Simulation summary

Q: What does r2SCAN give for Tl3Ca2OsO6 (space group C2/m)?
A: The electron density of states mass is 0.75 m_e, the effective density of conduction states at 300 K is 1.6e+19 per cm³, the distance to the next conduction band of its spin is 0.87 eV, the hole mass is 2.5 m_e, the hole density of states mass is 5.5 m_e and the effective density of valence states at 300 K is 3.3e+20 per cm³.

Task: estimate the r2SCAN result for Y4ScAg (space group P4/mmm).
Answer: interband ε2 (3 eV) 9.4 and interband ε2 (5 eV) 5.0

Task: estimate the r²SCAN+rVV10 result for C32H28Br2CuN4 (space group P-1).
Answer: volume 9.8 Å³/atom

Q: What does r2SCAN give for La2NiSi (space group R3m)?
A: The magnetisation is 0.003 T and the spin polarisation at Fermi level is 36 %.

Q: What does r2SCAN give for Sr2IrIn6 (space group P-3m1)?
A: The volume is 25.9 Å³/atom.

Q: What does r²SCAN+U+rVV10 give for C2H10MoN2O10S2 (space group C2/c)?
A: The energy above hull is 103 meV/atom and the density is 2.61 g/cm³.

Task: estimate the r²SCAN+rVV10 result for Sn-119 Moessbauer spectrometry of Ba2Sn4Bi5 (space group C2/m).
Answer: mean isomer shift against CaSnO3 or SnO2 2.55 mm/s

Q: What does r2SCAN give for K2Si4O9 (space group P-1)?
A: The formation energy is -2.86 eV/atom.
In experiments on it, the formation enthalpy is -2.982 eV/atom (triclinic, 298 K).